{"formula": "amorphous SiO2 bearing 2.1 trimethylsiloxy (OSiMe3) groups and 2.1 OH per nm²", "case": "C atom (in C5H10O2; bonded to 2 O and C, and to C of the surface) of reacted tBuCOOH (turned into C6H13O2 (with CH3 from the slab, on Si)), areal coverage of 0.69 per square nanometer", "xc": "PBEsol ΔSCF on r²SCAN+rVV10 geometries", "remark": "its lab check passed, but had no case like this; one small patch, and a learned potential made the glass; the surface is metastable, as it has a lower form; other products may be lower", "E_B(C 1s) (adsorbate-free surface E_vac = 0, calibrated to one experimental line) [eV]": 292.31}